FePtNiSi₃ (Pmm2) by DFT-PBEsol => E_form -0.36 eV per atom
Mg₂Sc₂O₅ (P6₃/mmc) by DFT (LDA) (remark: doubtful: it includes the strain energy of another functional's geometry) => E_form -3.39 eV per atom
PbCd₂S₃ (P3m1) by MACE-MPA-0 (machine-learned potential) => E_form -0.53 eV per atom
MoTi₂S₄Se₂ (P3̄m1) by PET-MAD-S 1.6 (machine-learned potential) (remark: doubtful: it includes the strain energy of another functional's geometry) => E_form -1.17 eV per atom
Ti₃Si (Cmcm) by r2SCAN+rVV10 => E_form -0.52 eV per atom
TaWCo₆ (I4mm) by DFT-PBEsol => E_form -0.16 eV per atom
HfNbMoS₆ (R3) by rVV10 (remark: not the ground state) => E_form -1.13 eV per atom
La₂Pt₈NiPd (P6/mmm) by DFT-PBEsol => E_form -0.70 eV per atom
ZnTe (zinc telluride) (P6₃/mmc) by DFT-r2SCAN => E_form -0.21 eV per atom; vs measured: ZnTe (F-43m): formation enthalpy -28.1 kcal/mol (298 K)
Zr2PtCo3Si4 (P-4m2) by DFT-PBEsol => E_form -0.91 eV per atom
Zr4NbC3N2 (R-3m) by DFT-r2SCAN => E_form -1.42 eV per atom
InBNSb (P3m1) by WC (remark: doubtful: it includes the strain energy of another functional's geometry) => E_form 0.26 eV per atom